{"compound": "Y5BiTe5", "space_group": "No. 12", "method": "r2SCAN+rVV10", "closest Y–Te contact distance [angstrom]": 3.02, "closest Y–Bi contact distance [angstrom]": 3.08}
{"compound": "Ag4Ni2F9", "space_group": "No. 15", "method": "r2SCAN+U", "closest Ni–F contact distance [angstrom]": 1.96, "closest Ag–F contact distance [angstrom]": 2.21}